First-principles data

At the r²SCAN level, hexagonal intermetallic LaHg2(21-30) surface in P63/mmc, hexagonal shows a work function Φ of 3.46 eV.